Calculations on Sc2CuSn [P4/mmm] with SevenNet-0 (machine-learned potential) (remark: doubtful: it relaxed to a cell whose proportions differ from the given one's by over 8%) yield a shear modulus (Hill average) of 13.79 GPa, a Young's modulus (Hill average) of 39.20 GPa, an elastic constant C11 of 111.9 GPa, an elastic constant C12 of 76.17 GPa, an elastic constant C13 of 77.81 GPa and an elastic constant C33 of 81.93 GPa.
With PBEsol, we obtain for Cu2ZnSiS2Te2 [Fmm2] a shear modulus (Hill average) of 29.12 GPa, a Young's modulus (Hill average) of 76.72 GPa, a Poisson's ratio (Hill average) of 0.317, a longitudinal speed of sound in a polycrystal of 4.569 km/s, a transverse speed of sound in a polycrystal of 2.364 km/s and an elastic Debye temperature of 283.3 K.